{"compound": "Na2ScBiSe2S2", "space_group": "P2/m", "method": "optPBE-vdW", "volume [Å³ per atom]": 24.0}
{"compound": "CaZnBiSb", "space_group": "I4/mmm", "method": "DFT (r2SCAN)", "volume [Å³ per atom]": 26.9}
{"compound": "WGe2", "space_group": "I4/mmm", "system": "+1.2% biaxial strain in the (001) plane", "method": "MS0", "volume [Å³ per atom]": 15.1}
{"compound": "Sc4PdCu2Ga", "space_group": "R-3m", "method": "DFT (PBEsol)", "volume [Å³ per atom]": 17.2}